Calculated properties

A Si atom (bonded to 4 O at 1.61 to 1.63 Å; 3.0 Å from the defect's centre; 5.3 Å into the amorphous SiO2 from the interface) at a Si dangling bond (backed by three O) (charge 0; spin moment 1 μB; 3.1 Å into the amorphous SiO2 from the interface) in a stack of SiO2 on Si(001) was studied in r²SCAN ΔSCF on HSE06 geometries (remark: atoms' shifts narrowly missed their lab check; one small model of the interface; the mean of any spin-split line; the frozen core made Si's shifts 12% too large in test molecules), where its core-level Si 2p binding-energy shift (relative to the same atom without the defect) equals -0.04 eV.

Within PBEsol ΔSCF on HSE06 geometries, a Si atom (bonded to 3 C at 1.88 to 1.97 Å and 1 Si at 2.44 Å; 1.9 Å from the defect's centre; 2.4 Å into the 4H-SiC from the interface) at a C vacancy (charge -2; 3.8 Å into the 4H-SiC from the interface) in a stack of SiO2 on 4H-SiC(11-20) (remark: atoms' shifts narrowly missed their lab check; one small model of the interface; the frozen core made Si's shifts 12% too large in test molecules) is found to have a core-level Si 2p binding-energy shift (relative to the same atom without the defect) of -1.74 eV, an initial-state part of the Si 2p shift (relative to the same atom without the defect) of -1.40 eV and a final-state (screening) part of the Si 2p shift (relative to the same atom without the defect) of -0.34 eV.